{"formula": "Y2Sc2Si3", "sg": "#187", "xc": "PET-OMat-S (machine-learned potential)", "isotropic shear modulus μ (Hill approximation) [GPa]": 22.40, "aggregate Young's modulus Y (VRH) [GPa]": 59.85, "elastic stiffness coefficient c11 [GPa]": 101.4, "elastic stiffness coefficient c12 [GPa]": 59.63, "elastic stiffness coefficient c13 [GPa]": 41.09, "elastic stiffness coefficient c33 [GPa]": 74.34}